Calculated properties

| crystal | system | functional | remark | result |
|---|---|---|---|---|
| reaction chd* → cyclo[CH2CHCHCHCHCH]* + H* on Rh(111) precovered with 1.9 (MeCp) per nm² | 1.57 nm² cell, chd: 1,3-cyclohexadiene | optB88-vdW//rev-vdW-DF2 | the same calculation in rev-vdW-DF2 missed its lab check on clean surfaces' barriers; the saddle is mainly another motion than the bond's breaking | activation energy (E$_{a}$) relative to the adsorbed reactant state 0.42 eV |
| cyclo[CCCH$_{2}$CH$_{2}$CHCHCH$_{2}$CH$_{2}$]* → cyclo[CCCH$_{2}$CH$_{2}$CCHCH$_{2}$CH$_{2}$]* + H* on Ir(100) | - | optB88-vdW//rev-vdW-DF2 | the same calculation in rev-vdW-DF2 missed its lab check | activation energy (E$_{a}$) relative to the adsorbed reactant state 0.26 eV |
| CH$_{3}$OH* → CH$_{2}$OH* + H* on Ru(0001) precovered with 2.9 tmm nm⁻² | 1.02 nm² cell, tmm: trimethylenemethane | rev-vdW-DF2 | this method missed its lab check on clean surfaces' barriers | activation energy (E$_{a}$) relative to the adsorbed reactant state 0.80 eV; E$_{a}$ of the reverse step, with the products adsorbed apart as the reference 0.60 eV; energy of the activated complex relative to the reactant in the gas phase 0.54 eV |
| bond-breaking step HCHO* → CH$_{2}$* + O* on fluorine-precovered molybdenum (110), 10.7 F nm⁻² | 1.12 nm² cell | rev-vdW-DF2 | this method missed its lab check on clean surfaces' barriers; the layer rearranges into a higher form than its reference, and a lower one may exist; the layer has a lower arrangement that the search missed | activation energy (E$_{a}$) relative to the adsorbed reactant state 0.47 eV; E$_{a}$ of the reverse step, with the products adsorbed apart as the reference 1.91 eV |